Calculated properties

H_ad on RuAl(110) (mixed Al/Ru termination), H coverage 1.3 atoms/nm², lowest-energy site by rev-vdW-DF2 => greatest distance moved by a host atom 0.06 angstrom, E_strain(host) 0.03 eV